DFT results

Crystal & Symmetry & System & Theory & Remark & Surface energy [J/m²] \\
\hline
FeB-type titanium monosilicide & Pnma & (0 1 0) facet, 9.1 Å thick layer & LDA & doubtful: it includes the strain energy of another functional's geometry & 2.26 \\
Ta2Co & I4/mcm & (101) surface, 5.7 Å film & MACE-MPA-0 (machine-learned potential) & - & 2.54 \\